transition-state theory on HSE06-D3(BJ)//r2SCAN+rVV10 predicts that thiophene adsorbed on methylated amorphous SiO2 (a model of SiOCH), with 2.8 Si-CH3 and 1.4 OH per nm² (1.45 nm² cell) (remark: not checked against measurements; one patch of a glass that a learned potential made; the slab may have a lower form) has an Arrhenius activation energy for molecular desorption (250 °C) of 0.57 eV, a log10 of the molecular desorption rate constant in s⁻¹ at 150 °C of 9.0, a log10 of the molecular desorption rate constant in s⁻¹ at 250 °C of 10.3, a log10 of the molecular desorption rate constant in s⁻¹ at 350 °C of 11.2 and a log10 of the molecular desorption rate constant in s⁻¹ at 450 °C of 11.8.